With HSE06 ΔSCF on r2SCAN+rVV10 geometries, we obtain for an N atom (in C11H24HfN3; bonded to 2 C and Hf; N-C 1.44 to 1.45 Å, N-Hf 2.04 Å) of reacted HfCp(NMe2)3 (turned into C11H24HfN3 (with H from the slab, on O)) on hydroxylated monoclinic ZrO2(-111), with 4.5 bridging OH per nm² (coverage 0.75 per nm²) (remark: its lab check passed, but had no case like this; other products may be lower) a core-level N 1s binding energy (from the vacuum level of the adsorbate-free surface, calibrated to one measured line) of 402.46 eV.